* TlMnO2F2 (C2/c): PBE+U unit cell dimension a 11.62 Å, b lattice parameter 5.270 Å, lattice parameter c 5.972 Å, conventional unit-cell parameter β 91.80 °
* Se (Pmma): DFT (PBE) average DOS within approximately ±0.4 eV of the Fermi level 0.498 states/eV per atom
* ThNi2Ge2 (I4/mmm), ε_biax = +0.75% in the (001) plane: AM05 volume 16.5 Å³ per atom
* HfTiNb2N4 (Pmm2), ε_biax = +0.75% in the (001) plane: DFT (PBEsol) longest center-to-vertex distance in the Nb coordination polyhedron 2.256 Å, strain perpendicular to the (001) plane -0.564 %
* Co3NiCu2 (Cm), -1% uniaxial strain along [010]: EAM (force field) strain energy 0.674 meV per atom, uniaxial stress (+ tensile, − compressive) -1.956 GPa
* TiBiAl2O6 (R3): revPBE (remark: doubtful: it includes the strain energy of another functional's geometry) formation energy -2.15 eV/atom
* Pb2TeSeO6 (Pm): SevenNet-l3i5 (machine-learned potential) volume 17.7 Å³ per atom
* InGa3Te2Se2 (P3m1), ε_biax = +2% in the (0001) plane: PET-OMat-S+D3(BJ) (machine-learned potential) strain energy 6.145 meV per atom, direction-averaged in-plane stress σip (positive for tension) 1.652 GPa
* HfPtSi2 (Pmc21), -1.2% biaxial strain in the (010) plane: PBE+SOC average DOS within approximately ±0.2 eV of the Fermi level 0.490 states/eV per atom
* SrCaAl2O6 (P4/mmm): DFT (PBE) average DOS within approximately ±0.2 eV of the Fermi level 0.647 states/eV per atom
* GaAlS3 (Cm): HSE06@PBE computed lowest direct band-gap energy E_dir 2.342 eV
* Mg3ZnO4 (P4/mmm), -1.2% [001] uniaxial strain: GW (G0W0@PBE) computed lowest direct band-gap energy E_dir 5.374 eV